Simulation summary

Task: estimate the PBEsol on HSE06 geometries result for the Zn_Y defect in cubic Y₂O₃ (charge +2, spin 3/2, on the Y site with 6 O at a mean 2.28 Å, about C3 symmetry, nucleus: Y with 6 O at 2.21 to 2.36 Å, 2.31 Å from the atom with the most spin, mean of 3 alike) (remark: a lower, rearranged state exists; the ground state is unsure; the isotropic part lacks core polarization).
Answer: isotropic part of the ⁸⁹Y hyperfine tensor 1.99 MHz and ⁸⁹Y uniaxial hyperfine constant (A∥ − a_iso)/2 -0.09 MHz